Calculations on PbSi3C2Ge2 [Cm, no. 8] with LAK yield a density of states within about 0.2 eV of the Fermi level of 0.265 states/eV per atom.
Calculations on WGeSi [I4mm] with PW91 yield a density of states within about 0.2 eV of the Fermi level of 0.181 states/eV per atom and a mean Fermi velocity of 4.701 10⁵ m/s.
Calculations on TaMo2N3 [P-3m1] (at 3 GPa) with PBEsol yield a density of states within about 0.2 eV of the Fermi level of 0.550 states/eV per atom.
Calculations on SnWS5 [I4mm] with PBE yield a density of states within about 0.2 eV of the Fermi level of 0.395 states/eV per atom.